First-principles data

r2SCANh gives trigonal LiAsO₃ (P3̄1m) a magnetization M of 0.00 Bohr magnetons per atom. DFT-r2SCAN gives tetragonal LiFeAs (I4̄m2) a magnetization M of 0.00 Bohr magnetons per atom. r2SCAN+U gives tetragonal Li₂FeF₆ (P4₂/mnm) a magnetization M of 0.00 Bohr magnetons per atom. DFT-r2SCAN predicts that CsCuI2 (I-4m2) has a magnetization M of 0.00 Bohr magnetons per atom. DFT-PBE predicts that orthorhombic KLuHf₂O₆ (Pmn2₁) has a magnetization M of 0.00 Bohr magnetons per atom. DFT-r2SCAN predicts that Sr2MgIr3 (P63/mmc) has a magnetization M of 0.00 Bohr magnetons per atom. DFT-PBE gives briartite (Cu₂FeGeS₄) a magnetization M of 0.00 Bohr magnetons per atom. r2SCAN+rVV10 gives monoclinic K₂TeI₆ (P2₁/c) a magnetization M of 0.00 Bohr magnetons per atom. DFT-PBE predicts that cubic KPt₂ (Fd3̄m) has a magnetization M of 0.00 Bohr magnetons per atom. r2SCAN+U predicts that orthorhombic CsZrVF₇ (Cmcm) has a magnetization M of 0.00 Bohr magnetons per atom. DFT-PBE gives hexagonal TiReSi (P6̄2m) a magnetization M of 0.00 Bohr magnetons per atom. r2SCAN+rVV10 gives TaSCl3 (Pc) a magnetization M of 0.00 Bohr magnetons per atom.